Computed values

When an isolated neutral Zn–Rh atom pair (lowest state identified, atoms colliding head-on, vs. initial relative kinetic energy) is calculated with scalar-relativistic Hartree-Fock (remark: not checked against measurements), the distance of closest approach (at 1000 eV) is 0.613 Å and the distance of closest approach (at 3000 eV) is 0.442 Å.

When the reaction O-Mo(NtBu)2(NMe2)* + H → O-Mo(NtBu)2* + HNMe2 (ligand's removal by a hydrogen atom; following O-H* + Mo(NtBu)2(NMe2)2 → O-Mo(NtBu)2(NMe2)* + HNMe2; the grafted Mo is bonded to one O of the surface) on α-cristobalite SiO2(101) terminated by 4.9 non-geminal single silanol groups per nm² (surface cell area 1.63 nm²) is calculated with transition-state theory on ωB97M-V//r2SCAN+rVV10 (remark: not checked against measurements; the surface has already gained unpaired spins), the log10 of the rate constant of crossing the barrier in s⁻¹ (from the adsorbed state, 100 °C) is 8.8, the log10 of the rate constant of crossing the barrier in s⁻¹ (from the adsorbed state, 200 °C) is 9.7, the log10 of the rate constant of crossing the barrier in s⁻¹ (from the adsorbed state, 300 °C) is 10.3 and the log10 of the rate constant of crossing the barrier in s⁻¹ (from the adsorbed state, 400 °C) is 10.7.

We ran HSE06-D3(BJ)//r2SCAN+rVV10 on the reaction O-H* + HfCl4 → O-HfCl3* + HCl at a full inhibitor layer of (dimethylamino)trimethylsilane (bound by SiMe3(NMe2) + H* → SiC3H9* + C2H7N; 2.0 per nm²), less one molecule per cell, on β-Si3N4(0001) with 6.0 OH and 6.0 NH per nm² (1.50 nm² cell) (remark: not checked against measurements; the slab has a lower form) and found that its reaction energy (from the separated reactants to the separated products) is -0.42 eV.

When the reaction Ni(Me-amd)* → Ni* + Me-amd* on Al/Ni-terminated NiAl(110) precovered with 5.3 Al(CH3) per nm² (0.94 nm² cell, Me-amd: N,N'-dimethylacetamidinate) is calculated with harmonic transition-state theory on RPBE//rev-vdW-DF2 (remark: an adsorbed state may be short-lived; the saddle has no imaginary mode on a rigid slab), the log10 of the forward rate constant in s⁻¹ (200 °C) is 8.2, the log10 of the forward rate constant in s⁻¹ (300 °C) is 9.0, the log10 of the forward rate constant in s⁻¹ (400 °C) is 9.5 and the log10 of the backward rate constant in s⁻¹ (300 °C, per site at unit coverages) is 3.9.

When the band of the scissor of PH2 bonded to Si (one mode per cell) at the reacting site after the step PH3(g) → PH2* + H* (at the two atoms of one dimer (bare Si and bare Ge)) on clean Si(001)-(2×1) surface (2.4 nm² supercell) is calculated with DFT-PBEsol (remark: not checked against measurements; the product may have lower forms; rough, from few k-points), the infrared intensity (per cell, summed over both in-plane directions) is 37 km/mol.

When MoOCl4 adsorbed on a full inhibitor layer of acetic acid (bound by AcOH + OH* → C2H3O2* + H2O; 5.4 per nm²) on amorphous Al2O3 with 7.2 OH per nm² (1.11 nm² cell, gas at 10 Pa) is calculated with transition-state theory on rev-vdW-DF2//r2SCAN+rVV10 (remark: not checked against measurements; one patch of a glass that a learned potential made; the reference layer relaxed to a lower form; the slab has a lower form; with estimated vibrations), the log10 of the equilibrium fractional coverage by the intact molecule, ignoring reactions (400 °C) is -8.6.

We ran HSE06 on r2SCAN geometries on an O atom (bonded to 2 In and 1 Ga; 3.99 Å from the defect) at an O vacancy holding two H (charge +2; as one H on metal and a hydroxyl; the missing O was bonded to 1 Ga and 2 Zn; nearest metals Ga at 1.8 Å, Zn at 2.5 Å, Zn at 2.8 Å, In at 3.1 Å and Ga at 3.7 Å) in InGaZnO4 (amorphous, low density, 4.75 g/cm³) (remark: such values missed their lab check; a learned potential made the glass) and found that its quadrupole coupling C_Q of ¹⁷O is 4.74 MHz.

We ran PBE0-D3(BJ)/SMD//B3LYP-D4 on the wet-etch step in which aqueous F⁻ together with NH4⁺ breaks the Si-O bond of Si(OSiH3)(OH)2-OSiH3 (cluster model for SiO2) (explicit solvation by 3 extra waters, 1 molar etchant in preassociated form, associative channel, distinct from the lowest channel identified) (remark: this method missed its lab check) and found that its Gibbs energy barrier at 25 °C (largest rise from the reactants or any minimum reached first) is 71.2 kJ/mol.

We ran LAK on L21 InPt2Sc (at the r2SCAN equilibrium geometry) (remark: the lattice has imaginary phonons at 295 K in one or more functionals) and found that its product ρλ of resistivity and mean free path (constant mean free path) is 9.52 ×10⁻¹⁶ Ω m².

When NiAs-type PtBi in P63/mmc is calculated with r2SCAN + SOC + Boltzmann transport (remark: the same calculation in r2SCAN missed its lab check), the phonon-limited resistivity at 295 K (along a) is 13.8 μΩ cm, the phonon-limited resistivity at 295 K (along c) is 20.2 μΩ cm and the phonon-limited resistivity at 295 K (averaged over directions) is 15.5 μΩ cm.

When a freestanding (100)-oriented film of rocksalt MgO (Fm-3m, 7 cation layers thick) (3×3 cell, bare, doped with 1 Ca for Mg per 79 Å² cell, dopants in the second cation layer) is calculated with PBEsol on r2SCAN+rVV10 geometries (remark: not checked against measurements), the solution energy (taking up rock-salt CaO and giving off rock-salt MgO) is 0.963 eV per Ca and the change on doping in the vacuum-level step (face near the dopants minus far face) is 0.03 eV.

When the aqueous ZrF3-OZr(OH)3 + H3PO4 reaction (Zr–O cleavage, ZrO2 cluster model) (3 extra explicit H2O, [etchant] = 1 M, incoming ligand coordinates to the metal first) is calculated with ωB97M-V/SMD//B3LYP-D4 (remark: this method missed its lab check; the metal has fewer neighbors than in many solids, so may react far more easily than its film; the metal may hold too few waters; ωB97M-V's barriers on metals are below measured ones; forms with a further bridge, which can be much lower, were left out), the gas-phase electronic part of the Gibbs energy barrier at 25 °C is 157.1 kJ/mol, the continuum solvation part of the Gibbs energy barrier at 25 °C is -88.8 kJ/mol, the zero-point part of the Gibbs energy barrier at 25 °C is -4.3 kJ/mol, the thermal enthalpy part of the Gibbs energy barrier at 25 °C is 1.2 kJ/mol and the entropic (-TΔS) part of the Gibbs energy barrier at 25 °C is -2.2 kJ/mol.

We ran HSE06 on r2SCAN geometries on an O atom (bonded to 2 In and 2 Ga; 3.51 Å from the defect) at interstitial H (charge +1; as a hydroxyl; nearest metals Ga at 2.4 Å, Ga at 2.4 Å, In at 2.9 Å, In at 3.1 Å and Ga at 3.1 Å) in a-In–Ga–Zn–O with cation ratio In:Ga:Zn = 2:2:1 (remark: such values missed their lab check; a learned potential made the glass) and found that its quadrupole coupling C_Q of ¹⁷O is 3.69 MHz.

We ran ωB97M-V//ωB97X-D3(BJ) on gaseous LaCl2(NHMe2) (name: dichloro(dimethylamine)lanthanum) (remark: not checked against measurements) and found that its adiabatic electron affinity is 0.72 eV.

We ran r2SCAN+rVV10//rev-vdW-DF2 on Cu4O3 in Fddd, No. 70 (remark: not checked against measurements; open d shells are described poorly without a U) and found that its formation energy is -0.67 eV per atom.

We ran a collision-limit estimate on r2SCAN-D4//PBE0-D3(BJ) on the gas-phase reaction Cr(CO)5(PH3) → Cr(CO)5 + PH3 (remark: not checked against measurements) and found that its log10 of an upper bound on the high-pressure rate constant in s⁻¹ (200 °C) is 1.7, its log10 of an upper bound on the high-pressure rate constant in s⁻¹ (300 °C) is 4.6 and its log10 of an upper bound on the high-pressure rate constant in s⁻¹ (400 °C) is 6.6.

When Sn on Ga's site next to a vacancy of Ga in wurtzite GaN in P63mc (charge -1, spin 1/2, about C1 symmetry) is calculated with r2SCAN on HSE06 geometries, the net spin on all the Ga atoms is -0.02 electrons, the net spin on all the N atoms is 1.02 electrons and the net spin on all the Sn atoms is 0.00 electrons.

We ran r2SCAN-D4//ωB97X-D3(BJ) on gaseous Cl2O (name: dichlorine monoxide) and found that its adiabatic ionization energy is 10.45 eV.

We ran r2SCAN+rVV10//rev-vdW-DF2 on CH2CH(a) → CH2C(a) + H(a) on the Ru(10-11) facet (remark: not checked against measurements) and found that its reaction energy (each species adsorbed separately) is -0.71 eV.

We ran RPBE//rev-vdW-DF2 on the reaction Ti(CH3C(CH2)CH3)I3* → TiI3* + CH3C(CH2)CH3* on Al-terminated γ-TiAl(110) (remark: may include the slab's own magnetism; only an estimate, as no saddle converged; the top lies below the separated reactants or products) and found that its activation barrier from the adsorbed reactant is -0.18 eV.

We ran PBE0-D3(BJ)//ωB97X-D3(BJ) on the entrance-channel complex of the protolysis TiBr4(g) + (CH3)3CNH2(g) → Ti((CH3)3CNH)Br3(g) + HBr(g) (singlet state) (remark: not checked against measurements) and found that its enthalpy at 298 K relative to the separated reactants is -64.3 kJ/mol.

When the gas-phase reaction SiCl4 + H2S → SiCl3(SH) + HCl is calculated with transition-state theory on ωB97M(2)//PBE0-D3(BJ) (remark: not checked against measurements; the barrier from the reactants' complex may be much higher), the log10 of the rate per molecule in s⁻¹ under 100 Pa of the co-reactant (200 °C) is -15.7, the log10 of the rate per molecule in s⁻¹ under 100 Pa of the co-reactant (300 °C) is -12.4 and the log10 of the rate per molecule in s⁻¹ under 100 Pa of the co-reactant (400 °C) is -10.1.

When the reaction MoCp(CO)2(NO)* → Mo(cyclo[CCHCHCHCH])(CO)2(NO)* + H* on Mo(110) precovered with 11.4 H per nm² (1.75 nm² surface supercell) is calculated with harmonic transition-state theory on optB88-vdW//rev-vdW-DF2 (remark: the same calculation in rev-vdW-DF2 missed its lab check on clean surfaces' barriers; the barrier may be too high, as the path starts above the reactants' lowest state; may be too fast, as any rise to the separated fragments isn't counted), the log10 of the reaction probability per collision from the gas (300 °C, if the layer doesn't block it) is 0.0.

When the wet-etch step in which aqueous OH⁻ breaks the Si-Ge bond of the SiGe cluster model SiH2(GeH3)-GeH3 (associative pathway, 3 additional explicit waters, etchant concentration 1 mol/L) is calculated with ωB97M-V/SMD//B3LYP-D4 (remark: this method missed its lab check), the Gibbs energy of the reactant complex relative to the separated reactants (25 °C) is 29.2 kJ/mol, the Gibbs energy of the first transition state relative to the separated reactants (Si-O forms, 25 °C) is 51.8 kJ/mol, the Gibbs energy of the first intermediate relative to the separated reactants (adduct, 25 °C) is 23.6 kJ/mol, the Gibbs energy of the second intermediate relative to the separated reactants (with the bond broken and a new group on the center, 25 °C) is 12.6 kJ/mol, the Gibbs energy of the third transition state relative to the separated reactants (H transfer, 25 °C) is 23.4 kJ/mol and the Gibbs energy of the product complex relative to the separated reactants (25 °C) is -60.1 kJ/mol.